* Al₄PtCo₂Ru (R3̄m), neutral Al-on-Pt antisite, 32-atom cell: optB88-vdW density of states within about 0.4 eV of the Fermi energy 0.430 states/eV per atom
* In₃SbSe₂ (I4/mmm), neutral Sb-on-In antisite (next to 1 Sb and 5 Se), 30-atom cell: r2SCAN meta-GGA average outward displacement of the defect's nearest neighbors -0.006 Å, largest displacement of a host atom 0.134 Å
* Ta2NbCN2 (Cm), neutral Ta vacancy (site 3 of 4), 36-atom cell: v2-sregTM density of states within about 0.4 eV of the Fermi energy 0.402 states/eV per atom
* In3Sn (I4/mmm): GGA-PBEsol density of states within about 0.2 eV of the Fermi energy 0.448 states/eV per atom, average Fermi velocity 13.15 10⁵ m/s, elastic constant C11 45.21 GPa, elastic constant C12 51.09 GPa, elastic constant C13 47.32 GPa, elastic constant C33 50.29 GPa
* RbCaCl3 (P4/mbm): HSE06 hybrid DFT computed lowest direct bandgap 6.670 eV
* SnZn₈Cu₄ (C2/m): r2SCAN meta-GGA lattice parameter a 9.991 Å, unit cell dimension b 8.621 Å, c-axis length 5.017 Å
* Ni₅Ir₄ (I4/mmm): GGA-PBEsol density of states within about 0.2 eV of the Fermi energy 1.542 states/eV per atom, Voigt–Reuss–Hill shear modulus 136.0 GPa, E_VRH 353.8 GPa, elastic constant C11 508.4 GPa, elastic constant C12 164.8 GPa, elastic constant C13 228.7 GPa
* AgPd₁₄Sc (P4/mmm), neutral Pd vacancy (site 1 of 5), 32-atom cell, from the pure elements: r2SCAN meta-GGA formation enthalpy 1.5 eV
* Al4Si4Te3Se (Pm): rev-vdW-DF2 directionally averaged hole effective mass (harmonic mean) 0.324 mₑ, Voigt–Reuss–Hill shear modulus 21.58 GPa, E_VRH 53.16 GPa, maximum zone-centre vibrational frequency of the computational cell 474.9 1/cm, mixing enthalpy with respect to R3̄m AlSiTe and R3̄m AlSiSe 4.414 meV atom⁻¹, Hill-averaged Poisson ratio 0.232
* (110)-oriented SnPb₃S₂Se₂ surface (P4/mmm), 11.9 Å film: GGA-PBEsol VBM depth below vacuum 4.3 eV
* (010)-oriented SnPb₄S₄Se surface (Imm2), 5.9 Å film: HISS+SOC (remark: doubtful: it includes the strain energy of another functional's geometry) specific surface energy 0.0 J m⁻²
* chalcopyrite AlAgS₂, substitutional Fe impurity at the Al site, 25% Fe: r2SCAN meta-GGA net spin magnetisation per cell 5 Bohr magnetons, maximum spin magnetic moment on a single atom 3.691 Bohr magnetons
* Ag2Se (Pnma), (001) surface, 13.8 Å film: HSE06 hybrid DFT (remark: doubtful: it includes the strain energy of another functional's geometry) specific surface energy 0.3 J m⁻²
* AuAg2 (Fddd), Cu substituting for Ag (next to 8 Ag and 4 Au), 1 in 16: PET-OMAD-S (machine-learned potential) ΔE_sub 0.2 eV
* Ti2WRh (P4/mmm), (110) surface, 8.7 Å film: HSE06 hybrid DFT density of states within about 0.2 eV of the Fermi energy 0.706 states/eV per atom
* LaPdCuGa (R3m), (11-20) surface, 4.3 Å film: r2SCAN meta-GGA computed E_gap 0.0 eV